{"compound": "InAl4N2P3", "space_group": "R3m", "system": "+2% biaxial strain in the (0001) plane, other dimensions held", "method": "optPBE-vdW", "total energy per atom referenced to zero strain [meV atom⁻¹]": 9.233, "avg. in-plane stress (+ = tension) [GPa]": 4.078}
{"compound": "Sb4Te3", "space_group": "R-3m", "system": "biaxially strained by -2.25% in the (0001) plane", "method": "rev-vdW-DF2", "total energy per atom referenced to zero strain [meV atom⁻¹]": 7.487, "avg. in-plane stress (+ = tension) [GPa]": -1.672}
{"compound": "Li2SnF6", "space_group": "P321", "system": "biaxially strained by +2% in the (10-10) plane", "method": "r2SCAN", "total energy per atom referenced to zero strain [meV atom⁻¹]": 2.060, "avg. in-plane stress (+ = tension) [GPa]": 1.396}
{"compound": "HfZrO4", "space_group": "P-4m2", "system": "(001) in-plane biaxial strain of +2.4%, no out-of-plane cell relaxation", "method": "PBEsol", "total energy per atom referenced to zero strain [meV atom⁻¹]": 22.33, "avg. in-plane stress (+ = tension) [GPa]": 13.45}
{"compound": "Zr5Ni4Al", "space_group": "P4/m", "system": "uniaxially strained by +1.6% along [110]", "method": "MACE-MPA-0 (machine-learned potential)", "total energy per atom referenced to zero strain [meV atom⁻¹]": 1.091, "uniaxial stress (tension positive) [GPa]": 1.296}
{"compound": "C7H6ClNO4S", "space_group": "P-1", "system": "-1.5% uniaxial strain along [001]", "method": "PET-OMat-S+D3(BJ) (machine-learned potential)", "total energy per atom referenced to zero strain [meV atom⁻¹]": 0.027, "uniaxial stress (tension positive) [GPa]": -0.174}
{"compound": "PbHg3SSe3", "space_group": "P3m1", "system": "biaxially strained by -3% in the (0001) plane", "method": "r2SCAN", "total energy per atom referenced to zero strain [meV atom⁻¹]": 12.91, "avg. in-plane stress (+ = tension) [GPa]": -2.238}
{"compound": "D019 WCo3", "system": "(0001) in-plane biaxial strain of +2.4%, no out-of-plane cell relaxation", "method": "r2SCAN", "remark": "doubtful", "total energy per atom referenced to zero strain [meV atom⁻¹]": 26.64, "avg. in-plane stress (+ = tension) [GPa]": 14.86}
{"compound": "B19 TiAu", "space_group": "Pmma", "system": "+1.5% uniaxial strain along [010], other dimensions held", "method": "PET-OMat-S (machine-learned potential)", "total energy per atom referenced to zero strain [meV atom⁻¹]": 1.619, "uniaxial stress (tension positive) [GPa]": 2.049}
{"compound": "SnGe4Se5", "space_group": "C2/m", "system": "+0.5% uniaxial strain along [100]", "method": "r2SCAN", "total energy per atom referenced to zero strain [meV atom⁻¹]": 0.116, "uniaxial stress (tension positive) [GPa]": 0.385}
{"compound": "Pt2PdFe9", "space_group": "P4/mmm", "system": "uniaxial [001] strain of -1.5%, laterally clamped", "method": "PET-OMat-S (machine-learned potential)", "total energy per atom referenced to zero strain [meV atom⁻¹]": 1.174, "uniaxial stress (tension positive) [GPa]": -1.955}
{"compound": "B20 CoSi", "space_group": "P2_13", "system": "biaxially strained by +3% in the (110) plane", "method": "GFN1-xTB (tight binding)", "total energy per atom referenced to zero strain [meV atom⁻¹]": 16.98, "avg. in-plane stress (+ = tension) [GPa]": 7.369}
{"compound": "CdHg3S2Te2", "space_group": "R3m", "system": "uniaxially strained by +2% along [1-100]", "method": "MS-PBEl", "total energy per atom referenced to zero strain [meV atom⁻¹]": 1.312, "uniaxial stress (tension positive) [GPa]": 0.763}
{"compound": "BaSbAs", "space_group": "P2_1/m", "system": "uniaxially strained by +1% along [001]", "method": "MACE-MPA-0 (machine-learned potential)", "total energy per atom referenced to zero strain [meV atom⁻¹]": 0.457, "uniaxial stress (tension positive) [GPa]": 0.446}
{"compound": "α-TiCu4", "system": "(001) in-plane biaxial strain of +4.5%, no out-of-plane cell relaxation", "method": "PET-OMat-S (machine-learned potential)", "total energy per atom referenced to zero strain [meV atom⁻¹]": 39.99, "avg. in-plane stress (+ = tension) [GPa]": 10.13}
{"compound": "CdZnS2", "space_group": "P3m1", "system": "biaxially strained by +2% in the (0001) plane", "method": "PET-OMAD-S+D3(BJ) (machine-learned potential)", "total energy per atom referenced to zero strain [meV atom⁻¹]": 5.962, "avg. in-plane stress (+ = tension) [GPa]": 2.182}
{"compound": "TaNb2VN4", "space_group": "Pmm2", "system": "biaxially strained by +1% in the (001) plane", "method": "PET-OMAD-S+D3(BJ) (machine-learned potential)", "total energy per atom referenced to zero strain [meV atom⁻¹]": 4.302, "avg. in-plane stress (+ = tension) [GPa]": 6.890}
{"compound": "Sb8Se9", "space_group": "R-3m", "system": "biaxially strained by -1% in the (0001) plane", "method": "rev-vdW-DF2", "total energy per atom referenced to zero strain [meV atom⁻¹]": 1.498, "avg. in-plane stress (+ = tension) [GPa]": -0.849}
{"compound": "Cs2GeCl5Br", "space_group": "I4mm", "system": "uniaxially strained by -1.5% along [001]", "method": "r2SCAN", "total energy per atom referenced to zero strain [meV atom⁻¹]": 0.328, "uniaxial stress (tension positive) [GPa]": -0.175}
{"compound": "Ba2AgSbO6", "space_group": "I4/m", "system": "uniaxially strained by +2.4% along [001]", "method": "SevenNet-0+D3(BJ) (machine-learned potential)", "total energy per atom referenced to zero strain [meV atom⁻¹]": 1.992, "uniaxial stress (tension positive) [GPa]": 1.739}
{"compound": "Hg5Se4Te", "space_group": "R3m", "system": "biaxially strained by -1.5% in the (0001) plane", "method": "PBEsol", "total energy per atom referenced to zero strain [meV atom⁻¹]": 3.539, "avg. in-plane stress (+ = tension) [GPa]": -1.233}
{"compound": "MoMn2Al5", "space_group": "I4/mmm", "system": "uniaxially strained by -1.5% along [100]", "method": "HSEsol", "remark": "doubtful", "total energy per atom referenced to zero strain [meV atom⁻¹]": 1.607, "uniaxial stress (tension positive) [GPa]": -2.377}
{"compound": "Mn3Zn11", "space_group": "Immm", "system": "(001) in-plane biaxial strain of -3%, no out-of-plane cell relaxation", "method": "MACE-MPA-0 (machine-learned potential)", "total energy per atom referenced to zero strain [meV atom⁻¹]": 16.61, "avg. in-plane stress (+ = tension) [GPa]": -6.452}
{"compound": "La2PbI2", "space_group": "R-3m", "system": "biaxially strained by -0.5% in the (001) plane", "method": "vdW-DF3-opt1", "total energy per atom referenced to zero strain [meV atom⁻¹]": 0.357, "avg. in-plane stress (+ = tension) [GPa]": -0.273}